transition-state theory on rev-vdW-DF2//r2SCAN+rVV10 gives the reaction N-H* + SiHMe3 → N-SiMe3* + H2 (first ligand exchange) on β-Si$_{3}$N$_{4}$(0001) slab with 6.0 NH$_{2}$ and 6.0 NH surface sites per nm² (A$_{cell}$ = 1.50 nm²) (remark: r2SCAN+rVV10 missed its lab check on barriers) a log_10 r for barrier crossing from the gas phase (r in s⁻¹ per unoccupied site, p = 1 Torr, T = 100 °C) of -18.6, a log_10 r for barrier crossing from the gas phase (r in s⁻¹ per unoccupied site, p = 1 Torr, T = 200 °C) of -14.6, a log_10 r for barrier crossing from the gas phase (r in s⁻¹ per unoccupied site, p = 1 Torr, T = 300 °C) of -12.0, a log_10 r for barrier crossing from the gas phase (r in s⁻¹ per unoccupied site, p = 1 Torr, T = 400 °C) of -10.2, a log10 of the rate constant (s⁻¹) for reaction from the adsorbed state at 100 °C of -10.8 and a log10 of the rate constant (s⁻¹) for reaction from the adsorbed state at 200 °C of -6.1.
transition-state theory on ωB97M-V//r2SCAN+rVV10 predicts that the etch step (*Ge)3GeF + MeOH(g) → (*Ge)3Ge(OCH3) + HF(g) (MeOH replacing F) on Ge(111) with one F on each top Ge atom (1.25 nm² slab cell) (remark: r2SCAN+rVV10 missed its lab check on barriers; the products lie above the transition state) has a log10 of the pseudo-first-order rate constant in s⁻¹ per free site, from the gas at 1 Torr and 25 °C of 3.4, a log10 of the pseudo-first-order rate constant in s⁻¹ per free site, from the gas at 1 Torr and 250 °C of 2.2, a log10 of the pseudo-first-order rate constant in s⁻¹ per free site, from the gas at 1 Torr and 600 °C of 1.8, a log10 of the rate constant (s⁻¹) from the adsorbed state at 25 °C of 4.6, a log10 of the rate constant (s⁻¹) from the adsorbed state at 250 °C of 8.0 and a log10 of the rate constant (s⁻¹) from the adsorbed state at 600 °C of 9.8.
transition-state theory on rev-vdW-DF2//r2SCAN+rVV10 predicts that the reaction Bi(CH3)3(g) → Bi(CH3)2* + CH3* (dissociative adsorption; Bi(CH3)2 goes to the As atom and CH3 to the Ga atom) at two bonded surface atoms (bare Ga and bare As) on clean GaAs(110) surface (in-plane supercell area 1.35 nm²) (remark: r2SCAN+rVV10 missed its lab check on barriers) has a lg(r/s⁻¹) per free surface site, gas → TS, 1 Torr, 400 °C of -3.6, a lg(r/s⁻¹) per free surface site, gas → TS, 1 Torr, 550 °C of -2.8, a lg(r/s⁻¹) per free surface site, gas → TS, 1 Torr, 700 °C of -2.3, a log10 of the rate constant in s⁻¹ from the adsorbed state at 400 °C of 3.8, a log10 of the rate constant in s⁻¹ from the adsorbed state at 550 °C of 5.4 and a log10 of the rate constant in s⁻¹ from the adsorbed state at 700 °C of 6.5.
transition-state theory on rev-vdW-DF2//r2SCAN+rVV10 gives the reaction O-SiCl3* + OH → O-SiCl2(OH)* + Cl (ligand's substitution by a radical; following O-H* + SiCl4 → O-SiCl3* + HCl; the grafted Si is bonded to one O of the surface) on α-cristobalite SiO$_{2}$(101) with a single-silanol density of 4.9 nm⁻² (A$_{cell}$ = 1.63 nm²) (remark: not checked against measurements; a barrierless path may exist; a lower path may exist) a log_10 r for barrier crossing from the gas phase (r in s⁻¹ per unoccupied site, p = 1 Torr, T = 200 °C) of 4.9, a log_10 r for barrier crossing from the gas phase (r in s⁻¹ per unoccupied site, p = 1 Torr, T = 300 °C) of 4.6 and a log_10 r for barrier crossing from the gas phase (r in s⁻¹ per unoccupied site, p = 1 Torr, T = 400 °C) of 4.4.
transition-state theory on HSE06-D3(BJ)//r2SCAN+rVV10 predicts that the reaction O-H* + GaMe3 → O-GaMe2* + CH4 (first ligand exchange) on OH-terminated amorphous InGaZnO$_{4}$ (6.9 OH nm⁻²) (A$_{cell}$ = 1.16 nm²) (remark: r2SCAN+rVV10 missed its lab check on barriers; one patch of a glass that a learned potential made) has a log_10 r for barrier crossing from the gas phase (r in s⁻¹ per unoccupied site, p = 1 Torr, T = 400 °C) of 4.4, a log10 of the rate constant (s⁻¹) for reaction from the adsorbed state at 100 °C of 3.9, a log10 of the rate constant (s⁻¹) for reaction from the adsorbed state at 200 °C of 5.7, a log10 of the rate constant (s⁻¹) for reaction from the adsorbed state at 300 °C of 6.9 and a log10 of the rate constant (s⁻¹) for reaction from the adsorbed state at 400 °C of 7.7.
transition-state theory on RPBE//r2SCAN+rVV10 gives the etch step (*Si)3SiCl + NH3(g) → (*Si)3Si(NH2) + HCl(g) (NH3 replacing Cl) on Cl-terminated Si(111) (one Cl per surface Si atom) (A$_{cell}$ = 1.15 nm²) (remark: r2SCAN+rVV10 missed its lab check on barriers) a common logarithm of the rate in s⁻¹ per empty site for crossing the barrier from the gas at 1 Torr and 25 °C of -25.6, a common logarithm of the rate in s⁻¹ per empty site for crossing the barrier from the gas at 1 Torr and 250 °C of -14.1 and a common logarithm of the rate in s⁻¹ per empty site for crossing the barrier from the gas at 1 Torr and 600 °C of -7.8.
transition-state theory on rev-vdW-DF2//r2SCAN+rVV10 gives the etch step (*Ge)(*Si)SiCl2 + HCl(g) → (*Ge)SiCl3 + *SiH (HCl breaking the Si-Si back bond; once the site has reacted with 1 HCl) on (2×1) Si$_{0.5}$Ge$_{0.5}$(100) with one chlorine atom chemisorbed on each atom of the surface dimers (A$_{cell}$ = 1.22 nm²) (remark: r2SCAN+rVV10 missed its lab check on barriers; includes the strain of a crowded layer; one random arrangement of the alloy; other bonds change too) a common logarithm of the rate in s⁻¹ per empty site for crossing the barrier from the gas at 1 Torr and 25 °C of -18.9, a common logarithm of the rate in s⁻¹ per empty site for crossing the barrier from the gas at 1 Torr and 250 °C of -9.7, a common logarithm of the rate in s⁻¹ per empty site for crossing the barrier from the gas at 1 Torr and 600 °C of -4.7, a log10 of the rate constant in s⁻¹ for reaction from the adsorbed state at 25 °C of -12.8 and a log10 of the rate constant in s⁻¹ for reaction from the adsorbed state at 250 °C of -2.7.
transition-state theory on rev-vdW-DF2//r2SCAN+rVV10 gives the etch step CH2F2(g) → CH2F (on 1 As) + F (on 1 In) (CH2F2 breaking its C-F bond) on uncovered InAs (110) crystal face (A$_{cell}$ = 1.57 nm²) (remark: not checked against measurements) a common logarithm of the rate in s⁻¹ per empty site for crossing the barrier from the gas at 1 Torr and 25 °C of -8.5, a common logarithm of the rate in s⁻¹ per empty site for crossing the barrier from the gas at 1 Torr and 250 °C of -4.1, a common logarithm of the rate in s⁻¹ per empty site for crossing the barrier from the gas at 1 Torr and 600 °C of -1.5, a log10 of the rate constant in s⁻¹ for reaction from the adsorbed state at 25 °C of -2.1, a log10 of the rate constant in s⁻¹ for reaction from the adsorbed state at 250 °C of 3.9 and a log10 of the rate constant in s⁻¹ for reaction from the adsorbed state at 600 °C of 7.1.
transition-state theory on HSE06-D3(BJ)//r2SCAN+rVV10 predicts that the reaction N-AlMeCl* + NH2 → N-AlCl(NH2)* + Me (ligand's substitution by a radical; following N-H* + AlMe2Cl → N-AlMeCl* + CH4; the grafted Al is bonded to one N and one NH2 of the surface) on AlN (10$\bar{1}$0) facet with one Al–NH$_{2}$ bond per top Al and one N–H bond per top N (A$_{cell}$ = 0.93 nm²) (remark: not checked against measurements) has a log_10 r for barrier crossing from the gas phase (r in s⁻¹ per unoccupied site, p = 1 Torr, T = 100 °C) of -9.4, a log_10 r for barrier crossing from the gas phase (r in s⁻¹ per unoccupied site, p = 1 Torr, T = 200 °C) of -6.9, a log_10 r for barrier crossing from the gas phase (r in s⁻¹ per unoccupied site, p = 1 Torr, T = 300 °C) of -5.2, a log_10 r for barrier crossing from the gas phase (r in s⁻¹ per unoccupied site, p = 1 Torr, T = 400 °C) of -4.0, a log10 of the rate constant (s⁻¹) for reaction from the adsorbed state at 100 °C of -3.7 and a log10 of the rate constant (s⁻¹) for reaction from the adsorbed state at 200 °C of -0.8.
transition-state theory on ωB97M-V//r2SCAN+rVV10 predicts that the ligand transfer O* + CF4 → O-CF3* + F*, which hands F to a top In atom (originally bonded to 5 O) on bare bixbyite In2O3(111) (1.78 nm² cell) (remark: not checked against measurements; the ligand ends on another atom) has a log10 of the pseudo-first-order rate constant in s⁻¹ per free site, from the gas at 1 Torr and 150 °C of -26.5, a log10 of the pseudo-first-order rate constant in s⁻¹ per free site, from the gas at 1 Torr and 250 °C of -20.9, a log10 of the pseudo-first-order rate constant in s⁻¹ per free site, from the gas at 1 Torr and 350 °C of -17.2, a log10 of the rate constant (s⁻¹) from the adsorbed state at 150 °C of -20.2, a log10 of the rate constant (s⁻¹) from the adsorbed state at 250 °C of -14.1 and a log10 of the rate constant (s⁻¹) from the adsorbed state at 350 °C of -10.0.
transition-state theory on r2SCAN+rVV10 gives the reaction SiH4(g) → SiH3* + H* (dissociative adsorption; SiH3 goes to the In atom and H to the N atom) at two top atoms that face each other across a trough (bare In and bare N) on clean InN(10$\bar{1}$0) surface (in-plane supercell area 1.61 nm²) (remark: this method missed its lab check on barriers; a lower path may exist) a lg(r/s⁻¹) per free surface site, gas → TS, 1 Torr, 400 °C of 3.4, a lg(r/s⁻¹) per free surface site, gas → TS, 1 Torr, 550 °C of 3.4, a lg(r/s⁻¹) per free surface site, gas → TS, 1 Torr, 700 °C of 3.5, a log10 of the rate constant in s⁻¹ from the adsorbed state at 400 °C of 9.7, a log10 of the rate constant in s⁻¹ from the adsorbed state at 550 °C of 10.2 and a log10 of the rate constant in s⁻¹ from the adsorbed state at 700 °C of 10.5.
transition-state theory on rev-vdW-DF2//r2SCAN+rVV10 predicts that the reaction H2 → H* + H* (dissociative adsorption) on bare Cu(100) (1.01 nm² cell) (remark: r2SCAN+rVV10 missed its lab check on barriers) has a lg(r/s⁻¹) per free surface site, gas → TS, 1 Torr, 100 °C of -1.2, a lg(r/s⁻¹) per free surface site, gas → TS, 1 Torr, 200 °C of -0.1, a lg(r/s⁻¹) per free surface site, gas → TS, 1 Torr, 300 °C of 0.7 and a lg(r/s⁻¹) per free surface site, gas → TS, 1 Torr, 400 °C of 1.2.
transition-state theory on HSE06-D3(BJ)//r2SCAN+rVV10 gives the reaction TiCl4 → TiCl3* + Cl* (dissociative adsorption) on monoclinic-phase WO$_{3}$(001) with no adsorbates (in-plane supercell area 1.08 nm²) (remark: r2SCAN+rVV10 missed its lab check on barriers) a lg(r/s⁻¹) per free surface site, gas → TS, 1 Torr, 300 °C of 4.4, a lg(r/s⁻¹) per free surface site, gas → TS, 1 Torr, 400 °C of 3.8, a log10 of the rate constant in s⁻¹ from the adsorbed state at 100 °C of 5.3, a log10 of the rate constant in s⁻¹ from the adsorbed state at 200 °C of 6.8, a log10 of the rate constant in s⁻¹ from the adsorbed state at 300 °C of 7.8 and a log10 of the rate constant in s⁻¹ from the adsorbed state at 400 °C of 8.5.
transition-state theory on rev-vdW-DF2//r2SCAN+rVV10 gives the ligand transfer F* + SiCl4 → Cl* + SiFCl3, which hands Cl to a top Al atom (originally bonded to 5 F) on α-AlF3(11-20) (1.39 nm² cell) (remark: r2SCAN+rVV10 missed its lab check on barriers) a log10 of the pseudo-first-order rate constant in s⁻¹ per free site, from the gas at 1 Torr and 150 °C of 1.1, a log10 of the pseudo-first-order rate constant in s⁻¹ per free site, from the gas at 1 Torr and 250 °C of 0.9, a log10 of the pseudo-first-order rate constant in s⁻¹ per free site, from the gas at 1 Torr and 350 °C of 0.8, a log10 of the rate constant (s⁻¹) from the adsorbed state at 150 °C of 7.3, a log10 of the rate constant (s⁻¹) from the adsorbed state at 250 °C of 8.2 and a log10 of the rate constant (s⁻¹) from the adsorbed state at 350 °C of 8.8.
transition-state theory on HSE06-D3(BJ)//r2SCAN+rVV10 predicts that the ligand transfer F* + PCl3 → Cl* + PFCl2, which hands Cl to a top Hf atom (originally bonded to 5 F and 3 O) on HfO$_{2}$($\bar{1}$11) (monoclinic, fluorinated surface, 18.3 F/nm²) (1.31 nm² slab cell) (remark: r2SCAN+rVV10 missed its lab check on barriers; a lower path may exist; the starting site has a lower form; the surface is metastable, as it has a lower form) has a log10 of the pseudo-first-order rate constant in s⁻¹ per free site, from the gas at 1 Torr and 150 °C of -12.3, a log10 of the pseudo-first-order rate constant in s⁻¹ per free site, from the gas at 1 Torr and 250 °C of -9.9, a log10 of the pseudo-first-order rate constant in s⁻¹ per free site, from the gas at 1 Torr and 350 °C of -8.2, a log10 of the rate constant (s⁻¹) from the adsorbed state at 150 °C of -7.8, a log10 of the rate constant (s⁻¹) from the adsorbed state at 250 °C of -4.0 and a log10 of the rate constant (s⁻¹) from the adsorbed state at 350 °C of -1.4.
transition-state theory on RPBE//r2SCAN+rVV10 predicts that the reaction Si2H6(g) → SiH3* + SiH3* (dissociative adsorption) at the two atoms of one dimer (bare Ge and bare Ge) on H-passivated Ge$_{0.875}$Sn$_{0.125}$(001)-2×1, except at the reaction site, pseudomorphic to Ge with −1.9% in-plane strain (in-plane supercell area 2.56 nm²) (remark: r2SCAN+rVV10 missed its lab check on barriers; one random arrangement of the alloy) has a lg(r/s⁻¹) per free surface site, gas → TS, 1 Torr, 300 °C of -7.1, a lg(r/s⁻¹) per free surface site, gas → TS, 1 Torr, 400 °C of -5.8 and a lg(r/s⁻¹) per free surface site, gas → TS, 1 Torr, 500 °C of -4.9.